Calculated properties

Task: estimate the HSE06 result for Cd incorporated on the Ga sublattice in monoclinic GaAl₃N₃P (Pm) (site fraction 1/4).
Answer: computed gap between filled and empty levels 0.000 eV

Task: estimate the r²SCAN+D3(BJ)-ATM result for Sb incorporated on the S sublattice (next to 1 As and 3 Bi) in orthorhombic Bi₃AsS₆ (Cmc2₁) (site fraction 1/24).
Answer: computed gap between filled and empty levels 0.319 eV